Simulation summary

1. SrCa2Pd (Cmcm): r²SCAN mean Bader basin volume (Sr) 27.9 Å³, mean Bader basin volume (Ca) 27.2 Å³, mean Bader basin volume (Pd) 53.8 Å³